First-principles data

Q: What does hybrid DFT (HSE06) give for BClO3Si in #147?
A: The calculated Eg^dir is 7.66 eV.

Q: What does hybrid DFT (HSE06) give for AlAs2In in #26?
A: The calculated Eg^dir is 1.56 eV.